DFT results

Q: What does PBEsol give for LaIrGe in P6₃/mmc?
A: The density of states within about 0.2 eV of the Fermi level is 0.801 states/eV per atom.

Q: What does PBEsol give for CePd₂Si₂ (100) in I4/mmm (8.3-Å-thick slab) (remark: doubtful)?
A: The density of states within about 0.2 eV of the Fermi level is 1.850 states/eV per atom.

Task: estimate the r2SCAN result for TiNbVIr (110) in F-43m (13.1-Å-thick slab).
Answer: density of states within about 0.2 eV of the Fermi level 0.804 states/eV per atom

Task: estimate the HISS result for RuNi₅ (010) in Pmmn (11.2-Å-thick slab).
Answer: density of states within about 0.2 eV of the Fermi level 0.243 states/eV per atom, spin polarisation near the Fermi level -24.80 % and largest spin moment on one atom 1.989 μB

Task: estimate the HISS result for Ac₂Cu₂O₅ (001) in C2/m (9.8-Å-thick slab).
Answer: density of states within about 0.2 eV of the Fermi level 0.136 states/eV per atom

Task: estimate the HISS result for TiMoC (11-20) in R3m (6.0-Å-thick slab).
Answer: density of states within about 0.2 eV of the Fermi level 0.493 states/eV per atom

Task: estimate the PBEsol result for PtAu₃ (11-20) in R-3m (8.5-Å-thick slab) (remark: doubtful).
Answer: density of states within about 0.2 eV of the Fermi level 0.497 states/eV per atom

Q: What does HSE06 give for FeCoSi (10-10) in P-62m (15.2-Å-thick slab)?
A: The density of states within about 0.2 eV of the Fermi level is 0.164 states/eV per atom, the spin polarisation near the Fermi level is 53.19 % and the largest spin moment on one atom is 3.135 μB.

Task: estimate the r²SCAN+rVV10 result for a sheet of NbW4S8Se2 in Cm (2 layers).
Answer: density of states within about 0.2 eV of the Fermi level 0.242 states/eV per atom

Q: What does r2SCAN give for the (11-20) surface of SrNiAl2 in R3m (8.4 Å film) (remark: doubtful)?
A: The density of states within about 0.2 eV of the Fermi level is 0.530 states/eV per atom.

Task: estimate the PBEsol result for HfTiMoPd in P4mm.
Answer: density of states within about 0.2 eV of the Fermi level 0.667 states/eV per atom, mean Fermi velocity 3.628 10⁵ m/s, shear modulus (Hill average) 60.16 GPa, Young's modulus (Hill average) 161.9 GPa, elastic constant C11 269.4 GPa and elastic constant C12 139.7 GPa

Task: estimate the BEEF-vdW result for Ti₄Co (100) in I4/m (14.0-Å-thick slab).
Answer: density of states within about 0.2 eV of the Fermi level 1.351 states/eV per atom

Q: What does HSE06 give for a slab model of the (100) surface of Pd₇Cu₅ (t_film ≈ 7 Å, surface ∥ parent {10-10}_hex, Li replacing the outermost Cu)?
A: The density of states within about 0.2 eV of the Fermi level is 0.342 states/eV per atom.

Task: estimate the HSE06 result for SrZnGa₂Sn (100) in Imm2 (6.7-Å-thick slab) (remark: doubtful).
Answer: density of states within about 0.2 eV of the Fermi level 0.420 states/eV per atom

Task: estimate the PBEsol result for the (001) surface of Rh2In9 in P21/c (9.7 Å film).
Answer: density of states within about 0.2 eV of the Fermi level 0.465 states/eV per atom

Task: estimate the MVS result for AuCuZn₂ in Pmmn.
Answer: density of states within about 0.2 eV of the Fermi level 0.256 states/eV per atom

Task: estimate the r2SCAN result for a slab model of the (110) surface of YSc₂Ni₃ (ca. 9 Å thick).
Answer: density of states within about 0.2 eV of the Fermi level 0.623 states/eV per atom

Task: estimate the PBEsol result for the (111) surface of Sc6Sn2N in Fm-3m (10.3 Å film).
Answer: density of states within about 0.2 eV of the Fermi level 1.224 states/eV per atom

Task: estimate the r2SCAN result for a sheet of NbGeTe4 in Cmc21 (1 layer).
Answer: density of states within about 0.2 eV of the Fermi level 0.430 states/eV per atom

Task: estimate the MS-B86bl result for LaCu₂Zn₄ in I4/mmm.
Answer: density of states within about 0.2 eV of the Fermi level 0.286 states/eV per atom

Task: estimate the HSE06 result for Ta₃W₂C₅ (010) in Immm (8.8-Å-thick slab).
Answer: density of states within about 0.2 eV of the Fermi level 0.251 states/eV per atom

Task: estimate the r2SCAN result for MgNi₂Si₂ (100) in I4/mmm (5.7-Å-thick slab).
Answer: density of states within about 0.2 eV of the Fermi level 0.458 states/eV per atom

Q: What does r2SCAN give for the (110) surface of ScPt2Zn in P4/mmm (7.0 Å film)?
A: The density of states within about 0.2 eV of the Fermi level is 0.313 states/eV per atom.

Task: estimate the r2SCAN result for Ti₄AuZnC₂ (11-20) in P-6m2 (4.5-Å-thick slab).
Answer: density of states within about 0.2 eV of the Fermi level 0.729 states/eV per atom